Relaxed structures from a DFT study of these cases:
- a Si vacancy with added 4 H near the interface of HfO2/SiO2 on Si0.75Ge0.25(001) strained to Si
- a Si vacancy near the interface of HfO2/SiO2 on Si0.75Ge0.25(001) strained to Si

They can include metastable forms and reference structures, such as a clean host or a free molecule. Learned potentials proposed many of the starting structures, and made any amorphous part.

A periodic cell (Ge22H8Hf33O130Si99, charge +1, net moment 1 μB), relaxed in r2SCAN:
292
Lattice="10.8885 0 0 0 10.8885 0 1.0626 -0.3853 38.1647" pbc="T T T"
O 2.833 2.785 0.089
O 8.302 8.154 0.137
Si 4.042 3.881 0.201
Si 9.47 9.287 0.179
Si 1.586 1.766 0.312
Si 1.994 7.071 0.271
Si 4.066 9.406 0.255
Si 7.2 6.993 0.384
Si 7.5 1.818 0.46
Si 9.142 3.589 0.463
Ge 2.824 0.072 1.524
Si 0.239 8.155 1.477
Si 8.511 0.071 1.615
Si 5.674 2.791 1.58
Si 3.065 5.524 1.622
Ge 5.581 8.196 1.613
Ge 8.3 5.402 1.72
Ge 0.058 2.772 1.755
Si 4.292 1.397 2.907
Si 9.806 6.808 2.934
Si 1.511 9.537 2.944
Ge 7.012 9.636 2.941
Ge 1.551 4.233 2.973
Si 6.903 4.104 3.108
Si 4.325 6.823 3.089
Si 9.754 1.311 3.156
Ge 2.929 2.755 4.333
Si 2.897 8.215 4.347
Ge 8.396 8.182 4.322
Si 0.249 -0.031 4.444
Si 5.606 0.065 4.351
Si 8.33 2.731 4.405
Si 0.194 5.528 4.416
Si 5.64 5.484 4.488
Si 6.97 1.382 5.736
Si 9.716 4.118 5.744
Si 1.558 6.87 5.74
Si 4.269 9.573 5.729
Si 1.577 1.387 5.765
Si 4.251 4.121 5.766
Si 7.032 6.846 5.781
Si 9.74 9.53 5.752
Ge 8.355 0.014 7.124
Si 2.939 0.054 7.132
Ge 5.605 2.73 7.132
Si 11.078 2.753 7.112
Si 8.404 5.506 7.138
Si 5.642 8.214 7.11
Ge 2.896 5.496 7.151
Ge 11.06 8.164 7.17
Si 4.266 1.374 8.545
Si 9.754 1.378 8.493
Si 1.501 4.119 8.509
Ge 7 4.154 8.499
Si 4.308 6.865 8.505
Si 7.006 9.518 8.51
Ge 1.557 9.589 8.538
Si 9.708 6.816 8.593
Si 2.894 2.795 9.841
Si 5.665 -0.01 9.867
Si 11.041 0.037 9.93
Ge 8.384 2.735 9.909
Si 5.635 5.527 9.892
Si 11.078 5.458 9.947
Si 8.331 8.19 9.944
Ge 2.955 8.195 9.957
Si 6.707 1.624 11.142
Si 1.576 1.404 11.168
Si 4.188 4.234 11.194
Si 9.704 4.12 11.302
Si 1.52 6.848 11.323
Si 6.98 6.829 11.309
Si 4.38 9.565 11.299
Si 9.664 9.57 11.341
H 5.031 3.319 12.017
H 7.295 0.969 12.506
Ge 2.986 0.1 12.551
Ge 11.065 2.664 12.569
Ge 8.362 5.5 12.72
Si 2.941 5.558 12.689
Si 11.067 8.215 12.718
Ge 5.671 8.18 12.773
Si 8.42 -0.126 12.999
H 6.358 3.249 13.482
H 5.393 1.852 13.617
Ge 1.605 4.055 13.897
Si 1.667 9.579 13.904
Si 9.819 1.333 14.132
Si 9.772 6.836 14.125
Si 4.236 6.859 14.193
Si 4.264 1.154 14.266
Si 7.138 4.192 14.307
Ge 7.001 9.457 14.44
Si 2.664 2.496 15.293
Si 11.006 5.218 15.287
Si 0.583 0.156 15.351
Si 8.81 2.989 15.431
Si 3.221 8.656 15.406
Si 5.847 5.759 15.519
Si 5.011 10.257 15.571
Si 8.271 7.804 15.692
O 1.567 1.386 15.787
O 9.958 4.081 15.894
O 7.041 6.779 15.975
H 0.899 5.866 16.361
O 3.053 3.336 16.616
O 8.249 2.181 16.729
O 11.208 10.213 16.737
O 5.082 5.416 16.91
O 2.415 8.535 16.854
H 5.266 10.634 16.989
O 8.926 8.076 17.164
Si 1.275 9.323 17.732
O 6.503 3.571 18.014
Si 7.873 2.724 18.216
Si 2.601 3.373 18.175
O 10.052 5.903 18.169
O 1.083 3.974 18.288
Si 5.326 4.646 18.31
Si 9.787 7.482 18.422
O 11.206 8.254 18.466
O 2.695 1.879 18.749
O 9.236 3.475 18.714
O 3.85 4.191 18.838
O 2.013 10.243 18.832
Si 10.517 4.496 18.86
O 7.413 1.523 19.163
O 5.97 5.568 19.468
Si 2.087 0.731 19.7
O 8.976 7.704 19.826
O 0.578 1.235 20.046
O 6.665 10.063 20.149
Si 7.529 0.536 20.432
O 10.738 4.772 20.42
O 9.13 0.256 20.575
O 2.946 0.549 21.045
Si 6.395 5.183 20.99
Si 10.392 1.017 21.213
O 7.836 4.517 21.247
Si 9.189 7.979 21.419
Hf 5.996 8.797 21.493
O 5.287 4.149 21.602
O 6.393 6.657 21.684
O 10.368 8.942 21.738
O 7.089 1.189 21.83
O 3.249 5.741 21.824
O 10.038 2.407 22.046
Hf 9.713 4.45 22.019
O 4.146 8.213 22.032
O 7.856 8.573 22.242
O 2.859 3.121 22.325
O 9.319 6.573 22.271
O 1.548 7.683 22.307
Si 3.888 4.35 22.356
O 11.033 0.264 22.498
Si 3.012 7.17 22.529
O 5.378 10.273 22.748
Hf 3.158 1.017 22.963
O 11.292 4.8 23.317
Hf 0.692 9.217 23.286
Hf 7.578 6.633 23.519
O 2.58 9.938 23.453
Hf 6.58 0.833 23.716
O 4.908 1.95 23.756
O 1.59 1.796 23.892
O 3.836 4.586 24.013
O 6.468 4.998 23.981
Hf 10.434 1.522 24.121
O 8.859 4.851 24.12
O 8.41 1.973 24.169
O 3.343 7.195 24.205
O 5.873 7.608 24.207
Hf 1.845 3.811 24.34
Hf 4.43 9.182 24.298
O 11.462 7.812 24.82
Hf 10.429 6.019 24.903
O 10.631 10.585 24.894
O 8.733 7.445 24.962
Hf 5.033 5.909 25.145
O 6.216 10.131 25.061
O 3.713 0.323 25.215
Hf 7.5 3.593 25.176
O 10.998 3.055 25.419
O 1.378 5.463 25.634
O 6.583 1.655 25.717
Hf 4.541 2.187 25.89
O 2.715 2.993 26.062
O 5.584 3.997 26.089
Hf 2.151 7.302 26.173
O 3.71 8.758 26.196
O 6.698 6.254 26.48
O 3.756 6.009 26.669
O 8.596 9.755 26.689
O 9.788 5.977 26.775
Hf 6.811 -0.264 26.928
Hf 10.514 10.405 26.95
O 1.448 0.76 27.007
Hf 8.292 7.573 26.954
O 1.272 9.103 27.028
O 7.992 3.742 27.068
Hf 3.011 10.46 27.065
O 9.917 1.438 27.191
Hf 0.931 2.698 27.317
O 4.686 0.87 27.514
O 6.491 8.791 27.718
Hf 6.503 4.899 28.05
O 1.938 6.886 28.232
O 9.966 7.928 28.185
O 7.261 1.113 28.358
O 10.384 3.895 28.364
Hf 8.87 2.478 28.536
O 2.235 3.772 28.479
O 4.897 3.646 28.605
Hf 3.371 5.453 28.65
O 8.016 6.155 28.709
Hf 9.948 5.836 28.911
O 5.217 6.366 29.008
O 2.761 9.703 29.023
O 10.611 10.318 29.033
Hf 0.827 8.495 29.134
Hf 5.59 1.863 29.36
O 0.916 1.848 29.505
Hf 5.758 8.305 29.546
O 7.289 3.452 29.56
O 5.4 10.459 29.813
O 3.722 1.487 30.056
O 11.062 6.92 30.276
O 9.269 1.866 30.434
Hf 2.348 2.948 30.356
O 2.898 5.095 30.539
O 7.375 8.184 30.523
Hf 10.89 0.473 30.741
Hf 3.598 10.342 30.673
O 9.525 4.652 30.891
O 4.391 8.447 31.045
O 0.913 9.346 31.043
O 5.842 2.486 31.393
Hf 7.918 3.226 31.547
O 1.938 0.842 31.758
O 1.043 3.672 31.806
Si 10.565 4.489 32.106
Si 7.699 8.389 32.092
O 3.488 3.361 32.228
O 7.062 4.913 32.223
Hf 11.151 7.85 32.286
O 9.869 0.075 32.433
O 2.379 7.196 32.415
O 9.158 7.828 32.367
O 7.446 9.937 32.462
Hf 2.499 5.168 32.606
Si 4.821 2.584 32.663
O 7.794 1.692 32.791
O 11.22 5.796 32.78
O 6.484 7.575 32.907
O 3.205 9.822 32.856
Si 8.394 0.229 33.069
Si 2.74 0.459 33.143
O 4.253 1.104 33.051
O 4.709 5.925 33.093
Hf 4.042 7.935 33.106
O 9.741 3.571 33.206
Si 6.358 5.922 33.233
O 5.431 3.31 33.994
O 11.194 8.706 34.082
O 1.914 0.766 34.462
O 2.418 5.17 34.575
O 8.246 0.044 34.696
O 7.17 5.823 34.651
Si 9.961 3.421 34.861
O 3.402 7.589 34.972
O 11.489 2.874 35.208
O 8.774 2.493 35.415
O 9.623 4.898 35.413
O 9.248 7.457 35.396
O 3.473 2.535 35.485
Si 5.099 2.789 35.514
Si 10.749 8.123 35.505
Si 1.939 1.955 35.569
Si 8.476 6.047 35.596
Si 2.423 6.428 35.584
Si 7.788 1.225 35.694
O 6.176 1.557 35.667
O 11.808 6.964 35.892
O 5.432 3.791 36.767
O 10.801 9.208 36.754
O 1.841 1.272 37.041
O 2.838 5.854 37.059
O 7.863 5.976 37.105
O 8.109 0.757 37.203
H 5.783 9.594 37.217
H 10.721 3.658 37.324
O 4.012 7.923 37.96

A periodic cell (Ge22H8Hf33O130Si99, charge +2), relaxed in r2SCAN:
292
Lattice="10.8885 0 0 0 10.8885 0 1.0626 -0.3853 38.1647" pbc="T T T"
O 2.835 2.791 0.113
Si 4.043 3.887 0.187
O 8.308 8.157 0.16
Si 9.473 9.292 0.163
Si 4.073 9.412 0.24
Si 1.585 1.772 0.3
Si 1.997 7.071 0.253
Si 7.502 1.821 0.442
Si 9.148 3.595 0.446
Si 7.205 6.994 0.371
Ge 2.828 0.076 1.526
Si 0.246 8.161 1.473
Si 8.513 0.078 1.61
Si 5.679 2.799 1.578
Si 3.066 5.529 1.621
Ge 5.585 8.203 1.615
Ge 8.306 5.4 1.722
Ge 0.057 2.779 1.758
Si 4.296 1.403 2.897
Si 9.811 6.812 2.92
Si 1.513 9.542 2.939
Ge 7.016 9.644 2.932
Ge 1.554 4.238 2.964
Si 6.905 4.109 3.106
Si 4.326 6.829 3.084
Si 9.752 1.316 3.154
Ge 2.931 2.759 4.341
Si 2.898 8.222 4.349
Ge 8.401 8.186 4.325
Si 0.251 -0.025 4.444
Si 5.609 0.072 4.354
Si 8.331 2.736 4.41
Si 0.191 5.531 4.42
Si 5.641 5.491 4.491
Si 6.973 1.386 5.736
Si 9.716 4.121 5.744
Si 1.56 6.873 5.734
Si 9.746 9.533 5.748
Si 4.271 9.579 5.726
Si 1.576 1.39 5.766
Si 4.256 4.125 5.765
Si 7.035 6.852 5.78
Ge 8.357 0.015 7.133
Si 2.941 0.057 7.136
Ge 5.609 2.734 7.144
Si 11.076 2.756 7.121
Si 8.406 5.51 7.142
Si 5.646 8.225 7.115
Ge 2.896 5.498 7.157
Ge 11.062 8.168 7.179
Si 4.266 1.375 8.549
Si 9.752 1.379 8.497
Si 1.499 4.123 8.51
Ge 7.004 4.159 8.503
Si 4.308 6.875 8.498
Si 7.009 9.524 8.518
Ge 1.559 9.595 8.54
Si 9.708 6.819 8.596
Si 2.89 2.797 9.843
Si 5.666 -0.002 9.885
Si 11.041 0.041 9.942
Ge 8.38 2.738 9.931
Si 5.634 5.538 9.893
Si 11.079 5.462 9.954
Ge 2.956 8.198 9.967
Si 8.332 8.192 9.953
Si 1.581 1.403 11.174
Si 6.715 1.618 11.167
Si 4.199 4.228 11.185
Si 9.71 4.121 11.31
Si 1.532 6.84 11.328
Si 6.984 6.829 11.313
Si 4.384 9.56 11.305
Si 9.669 9.567 11.347
H 5.086 3.281 11.94
H 7.274 0.99 12.539
Ge 2.989 0.097 12.564
Ge 11.069 2.66 12.584
Si 2.956 5.543 12.7
Ge 8.364 5.499 12.734
Si 11.076 8.208 12.728
Ge 5.677 8.178 12.786
Si 8.42 -0.127 13.001
H 6.346 3.262 13.477
H 5.382 1.866 13.625
Ge 1.606 4.056 13.905
Si 1.67 9.576 13.909
Si 9.817 1.327 14.135
Si 9.775 6.835 14.131
Si 4.238 6.859 14.198
Si 4.263 1.154 14.277
Si 7.134 4.189 14.312
Ge 7.005 9.46 14.445
Si 2.659 2.496 15.309
Si 11.008 5.218 15.302
Si 0.58 0.15 15.364
Si 8.806 2.983 15.441
Si 3.222 8.656 15.419
Si 5.847 5.758 15.534
Si 5.016 10.26 15.583
Si 8.277 7.804 15.706
O 1.557 1.386 15.785
O 9.957 4.075 15.883
O 7.044 6.78 15.968
H 0.905 5.864 16.372
O 3.047 3.341 16.621
O 8.242 2.174 16.729
O 11.208 10.2 16.738
O 5.078 5.419 16.917
O 2.414 8.529 16.856
H 5.281 10.634 16.998
O 8.931 8.077 17.169
Si 1.275 9.316 17.746
O 6.496 3.568 17.998
Si 7.865 2.721 18.222
Si 2.595 3.373 18.187
O 10.049 5.898 18.159
O 1.076 3.972 18.285
Si 5.324 4.642 18.32
Si 9.787 7.474 18.433
O 11.208 8.243 18.469
O 2.691 1.873 18.742
O 9.231 3.473 18.703
O 3.846 4.191 18.841
O 2.016 10.242 18.831
Si 10.51 4.494 18.866
O 7.4 1.52 19.162
O 5.975 5.562 19.467
Si 2.088 0.73 19.707
O 8.972 7.696 19.827
O 0.577 1.231 20.043
O 6.663 10.057 20.144
Si 7.526 0.529 20.432
O 10.732 4.775 20.42
O 9.129 0.257 20.558
O 2.951 0.547 21.044
Si 6.398 5.182 20.995
Si 10.388 1.015 21.209
O 7.837 4.511 21.241
Si 9.187 7.979 21.423
Hf 5.994 8.797 21.498
O 5.287 4.147 21.599
O 6.397 6.658 21.682
O 10.372 8.94 21.725
O 7.092 1.182 21.83
O 3.249 5.737 21.821
O 10.035 2.407 22.039
Hf 9.71 4.448 22.026
O 4.144 8.21 22.023
O 7.857 8.575 22.244
O 2.86 3.117 22.321
O 9.317 6.572 22.271
O 1.546 7.681 22.302
Si 3.888 4.348 22.355
O 11.025 0.261 22.494
Si 3.01 7.168 22.525
O 5.372 10.275 22.748
Hf 3.159 1.016 22.967
O 11.292 4.8 23.314
Hf 0.691 9.214 23.281
O 2.577 9.936 23.449
Hf 7.577 6.636 23.522
Hf 6.579 0.831 23.718
O 4.909 1.951 23.756
O 1.587 1.794 23.888
O 3.835 4.584 24.011
O 6.467 4.999 23.978
Hf 10.432 1.519 24.119
O 8.858 4.849 24.117
O 8.408 1.974 24.165
O 3.342 7.194 24.201
O 5.87 7.61 24.202
Hf 1.844 3.81 24.338
Hf 4.426 9.181 24.298
O 11.462 7.81 24.815
Hf 10.429 6.018 24.902
O 10.63 10.583 24.891
O 8.734 7.445 24.962
Hf 5.031 5.909 25.142
O 6.212 10.13 25.06
O 3.709 0.323 25.21
Hf 7.498 3.592 25.174
O 10.996 3.055 25.415
O 1.377 5.462 25.633
O 6.583 1.654 25.717
Hf 4.54 2.189 25.889
O 2.712 2.992 26.059
O 5.582 3.998 26.087
Hf 2.149 7.301 26.168
O 3.708 8.757 26.194
O 6.696 6.254 26.476
O 3.755 6.009 26.667
O 8.594 9.754 26.687
O 9.786 5.974 26.774
Hf 6.81 -0.267 26.926
Hf 10.512 10.405 26.944
O 1.444 0.76 27.006
Hf 8.29 7.573 26.952
O 1.269 9.102 27.024
O 7.99 3.74 27.067
Hf 3.008 10.461 27.06
O 9.914 1.438 27.187
Hf 0.927 2.699 27.311
O 4.681 0.87 27.512
O 6.491 8.787 27.716
Hf 6.5 4.899 28.046
O 1.931 6.883 28.228
O 9.964 7.925 28.183
O 7.258 1.11 28.358
O 10.381 3.892 28.364
Hf 8.866 2.476 28.53
O 2.231 3.77 28.477
O 4.893 3.643 28.602
Hf 3.367 5.452 28.644
O 8.013 6.152 28.707
Hf 9.945 5.834 28.905
O 5.213 6.364 29.006
O 2.757 9.699 29.017
O 10.608 10.316 29.03
Hf 0.825 8.495 29.127
Hf 5.586 1.861 29.352
O 0.913 1.846 29.506
Hf 5.758 8.302 29.541
O 7.284 3.449 29.558
O 5.394 10.451 29.807
O 3.721 1.483 30.06
O 11.056 6.921 30.277
O 9.262 1.863 30.434
Hf 2.346 2.945 30.351
O 2.894 5.096 30.537
O 7.375 8.183 30.522
Hf 10.886 0.472 30.735
Hf 3.592 10.337 30.665
O 9.52 4.648 30.893
O 4.389 8.443 31.045
O 0.916 9.345 31.039
O 5.843 2.478 31.392
Hf 7.915 3.222 31.538
O 1.936 0.84 31.761
O 1.043 3.672 31.805
Si 10.564 4.487 32.103
Si 7.696 8.391 32.089
O 3.487 3.362 32.227
O 7.062 4.909 32.225
Hf 11.147 7.847 32.271
O 9.869 0.072 32.434
O 2.376 7.195 32.416
O 9.155 7.832 32.375
O 7.441 9.939 32.462
Hf 2.497 5.167 32.594
Si 4.819 2.582 32.657
O 7.796 1.697 32.803
O 11.216 5.795 32.779
O 6.483 7.575 32.906
O 3.209 9.822 32.859
Si 8.393 0.229 33.064
Si 2.741 0.458 33.14
O 4.251 1.109 33.067
O 4.707 5.923 33.093
Hf 4.043 7.935 33.094
O 9.745 3.569 33.209
Si 6.356 5.922 33.227
O 5.429 3.312 33.991
O 11.203 8.701 34.078
O 1.916 0.765 34.465
O 2.412 5.167 34.573
O 7.169 5.824 34.65
O 8.248 0.042 34.696
Si 9.962 3.421 34.856
O 3.406 7.59 34.974
O 11.488 2.875 35.219
O 8.781 2.494 35.43
O 9.624 4.896 35.421
O 9.252 7.457 35.407
O 3.473 2.536 35.502
Si 5.099 2.789 35.502
Si 10.755 8.12 35.494
Si 1.939 1.958 35.56
Si 8.478 6.046 35.584
Si 2.425 6.428 35.569
Si 7.789 1.226 35.682
O 6.177 1.562 35.675
O 11.814 6.969 35.91
O 10.798 9.212 36.748
O 5.43 3.793 36.763
O 1.838 1.277 37.043
O 2.844 5.851 37.052
O 7.865 5.978 37.103
O 8.103 0.753 37.2
H 5.788 9.602 37.204
H 10.742 3.684 37.323
O 4.019 7.926 37.965

A periodic cell (Ge22H8Hf33O130Si99), relaxed in HSE06:
292
Lattice="10.8885 0 0 0 10.8885 0 1.0626 -0.3853 38.1647" pbc="T T T"
O 2.845 2.76 0.095
O 8.316 8.134 0.145
Si 4.048 3.857 0.226
Si 9.48 9.267 0.205
Si 1.601 1.741 0.334
Si 2.003 7.064 0.291
Si 4.073 9.39 0.279
Si 7.209 6.982 0.407
Si 7.502 1.798 0.493
Si 9.138 3.562 0.496
Ge 2.834 0.054 1.547
Si 0.249 8.137 1.497
Si 8.517 0.048 1.633
Si 5.677 2.772 1.604
Si 3.071 5.507 1.631
Ge 5.588 8.18 1.631
Ge 8.306 5.386 1.737
Ge 0.067 2.749 1.766
Si 4.304 1.376 2.932
Ge 1.559 4.214 2.988
Si 9.817 6.789 2.954
Si 1.52 9.518 2.965
Ge 7.022 9.614 2.965
Si 6.911 4.084 3.125
Si 4.335 6.8 3.106
Si 9.766 1.286 3.172
Ge 2.938 2.738 4.341
Ge 8.409 8.158 4.336
Si 5.619 0.046 4.364
Si 8.342 2.709 4.41
Si 0.204 5.508 4.427
Si 2.911 8.197 4.358
Si 5.649 5.463 4.501
Si 0.261 10.837 4.461
Si 6.984 1.364 5.746
Si 1.568 6.854 5.747
Si 4.284 9.554 5.743
Si 1.595 1.367 5.779
Si 4.258 4.104 5.776
Si 9.726 4.096 5.753
Si 7.044 6.819 5.796
Si 9.748 9.515 5.766
Si 2.965 0.041 7.144
Ge 8.371 0.002 7.13
Si 0.206 2.732 7.111
Ge 5.614 2.714 7.13
Si 5.658 8.191 7.113
Ge 2.908 5.483 7.152
Si 8.412 5.473 7.151
Ge 11.072 8.146 7.168
Si 9.775 1.371 8.502
Si 1.512 4.104 8.507
Ge 7.006 4.118 8.518
Si 4.323 6.847 8.51
Si 7.013 9.5 8.514
Ge 1.573 9.572 8.536
Si 4.29 1.364 8.562
Si 9.719 6.795 8.592
Si 2.904 2.786 9.838
Si 5.688 -0.026 9.863
Si 11.053 0.006 9.921
Ge 8.397 2.703 9.904
Si 11.091 5.445 9.94
Si 5.647 5.507 9.889
Si 8.361 8.183 9.936
Ge 2.964 8.179 9.95
Si 7.086 1.234 11.248
Si 1.577 1.394 11.151
Si 4.183 4.235 11.194
Si 9.713 4.106 11.285
Si 1.527 6.836 11.322
Si 6.989 6.83 11.285
Si 4.391 9.552 11.283
Si 9.696 9.544 11.356
H 6.199 2.115 12.019
H 4.963 3.359 12.09
Ge 3.007 0.106 12.527
Ge 11.062 2.65 12.553
Ge 8.373 5.505 12.688
Si 2.944 5.564 12.666
Si 11.089 8.201 12.7
Si 8.33 -0.028 12.791
Ge 5.682 8.177 12.754
H 6.26 3.347 13.542
H 5.338 1.954 13.758
Ge 1.599 4.061 13.865
Si 1.666 9.6 13.881
Si 9.754 1.315 14.064
Si 9.761 6.85 14.107
Si 4.232 6.87 14.171
Si 4.22 1.158 14.292
Si 7.138 4.248 14.307
Ge 7.024 9.524 14.348
Si 10.985 5.215 15.243
Si 0.529 0.171 15.3
Si 2.604 2.488 15.28
Si 8.796 2.99 15.38
Si 3.224 8.675 15.367
Si 5.861 5.82 15.504
Si 5.027 10.248 15.526
Si 8.262 7.872 15.647
O 1.46 1.429 15.767
O 9.946 4.072 15.854
O 7.003 6.892 15.963
H 0.869 5.848 16.333
O 3.015 3.33 16.601
O 8.234 2.2 16.696
O 11.192 10.217 16.694
O 2.424 8.564 16.828
O 5.113 5.436 16.9
H 5.296 10.595 16.95
O 8.926 8.109 17.134
Si 1.271 9.346 17.681
O 6.479 3.554 18.027
Si 7.868 2.733 18.178
Si 2.581 3.398 18.152
O 10.045 5.936 18.164
O 1.069 4.005 18.287
Si 5.32 4.651 18.286
Si 9.787 7.52 18.383
O 11.209 8.281 18.435
O 9.214 3.508 18.682
O 2.667 1.917 18.762
O 3.837 4.215 18.804
Si 10.497 4.521 18.83
O 1.994 10.272 18.796
O 7.45 1.524 19.14
O 5.96 5.557 19.463
Si 2.062 0.746 19.673
O 8.994 7.742 19.807
O 11.439 1.229 20.038
O 6.651 10.083 20.137
Si 7.518 0.552 20.415
O 10.702 4.77 20.4
O 9.109 0.255 20.608
O 2.915 0.565 21.026
Si 6.372 5.184 20.984
Si 10.381 1.02 21.213
O 7.808 4.527 21.275
Si 9.18 7.983 21.401
Hf 5.985 8.798 21.458
O 5.261 4.161 21.605
O 6.362 6.659 21.676
O 7.058 1.21 21.806
O 3.232 5.76 21.835
O 10.342 8.942 21.783
O 10.032 2.409 22.049
Hf 9.698 4.459 22.002
O 4.144 8.227 22.047
O 9.301 6.574 22.25
O 7.834 8.559 22.212
O 2.839 3.145 22.332
O 1.547 7.709 22.313
Si 3.869 4.37 22.36
O 11.032 0.274 22.496
Si 3.005 7.19 22.536
O 5.4 10.257 22.741
Hf 3.126 1.032 22.935
O 11.265 4.802 23.32
Hf 0.688 9.234 23.295
O 2.584 9.958 23.448
Hf 7.561 6.634 23.499
Hf 6.567 0.844 23.691
O 4.878 1.933 23.738
O 1.576 1.816 23.883
O 3.824 4.599 24.014
O 6.456 5.005 23.992
Hf 10.427 1.54 24.11
O 8.842 4.863 24.117
O 8.397 1.984 24.163
O 3.335 7.21 24.209
O 5.865 7.604 24.219
Hf 1.831 3.826 24.343
Hf 4.432 9.191 24.292
O 11.451 7.826 24.825
Hf 10.412 6.032 24.895
O 10.628 10.609 24.896
O 8.716 7.439 24.952
O 6.21 10.149 25.057
O 3.703 0.325 25.232
Hf 7.487 3.604 25.179
Hf 5.027 5.912 25.156
O 10.994 3.056 25.422
O 1.362 5.48 25.623
O 6.564 1.672 25.69
Hf 4.525 2.183 25.869
O 2.703 3.001 26.056
O 5.572 4.001 26.096
Hf 2.144 7.311 26.174
O 3.697 8.769 26.191
O 6.687 6.26 26.493
O 3.741 6.02 26.672
O 8.599 9.762 26.686
O 9.776 5.991 26.771
Hf 6.815 -0.252 26.918
Hf 8.289 7.574 26.949
O 1.448 0.766 27.019
O 1.27 9.114 27.035
Hf 10.517 10.422 26.951
O 7.975 3.747 27.074
Hf 3.01 10.464 27.075
O 9.921 1.449 27.206
Hf 0.927 2.703 27.323
O 4.683 0.891 27.51
O 6.496 8.814 27.723
Hf 6.5 4.91 28.06
O 1.932 6.894 28.23
O 9.963 7.926 28.186
O 7.252 1.131 28.344
O 10.377 3.905 28.363
Hf 8.863 2.49 28.541
O 2.231 3.777 28.481
O 4.898 3.672 28.632
Hf 3.367 5.461 28.654
O 8.014 6.165 28.709
Hf 9.946 5.849 28.909
O 5.207 6.388 29.008
O 2.762 9.709 29.036
O 10.613 10.32 29.03
Hf 0.821 8.501 29.137
Hf 5.587 1.874 29.362
O 0.914 1.859 29.519
O 7.288 3.456 29.57
Hf 5.76 8.324 29.552
O 5.396 10.473 29.808
O 3.723 1.498 30.058
O 11.057 6.925 30.273
O 9.259 1.862 30.428
Hf 2.349 2.96 30.361
O 2.887 5.094 30.537
O 7.372 8.205 30.534
Hf 10.885 0.475 30.742
Hf 3.603 10.357 30.683
O 9.535 4.637 30.913
O 0.893 9.346 31.044
O 4.405 8.472 31.056
O 5.847 2.483 31.403
Hf 7.921 3.228 31.559
O 1.939 0.833 31.76
O 1.057 3.673 31.821
Si 10.577 4.481 32.126
Si 7.708 8.396 32.099
O 3.503 3.374 32.221
O 7.068 4.911 32.242
Hf 11.155 7.851 32.3
O 9.873 0.085 32.435
O 2.393 7.2 32.419
O 9.166 7.834 32.357
O 7.461 9.94 32.479
Hf 2.51 5.174 32.616
Si 4.823 2.585 32.67
O 7.808 1.693 32.792
O 11.236 5.797 32.774
O 6.502 7.579 32.914
O 3.208 9.827 32.858
O 4.245 1.105 33.035
Si 8.405 0.235 33.083
Si 2.737 0.46 33.148
O 4.729 5.94 33.102
Hf 4.052 7.94 33.12
O 9.768 3.57 33.233
Si 6.376 5.929 33.25
O 5.424 3.295 34.007
O 11.184 8.7 34.092
O 1.915 0.769 34.463
O 2.437 5.188 34.576
O 8.259 0.049 34.705
O 7.185 5.832 34.661
Si 9.98 3.415 34.891
O 3.416 7.597 34.975
O 11.506 2.867 35.233
O 8.793 2.481 35.422
O 9.625 4.889 35.433
O 9.262 7.444 35.405
O 3.483 2.514 35.489
Si 5.107 2.772 35.533
Si 10.756 8.12 35.525
Si 1.952 1.939 35.594
Si 8.485 6.043 35.622
Si 2.441 6.436 35.597
Si 7.803 1.221 35.715
O 6.193 1.549 35.662
O 11.825 6.966 35.882
O 5.439 3.764 36.785
O 10.811 9.19 36.775
O 1.865 1.243 37.051
O 2.847 5.863 37.065
O 7.867 5.976 37.119
O 8.116 0.76 37.219
H 5.789 9.577 37.239
H 10.694 3.611 37.341
O 4.017 7.914 37.974
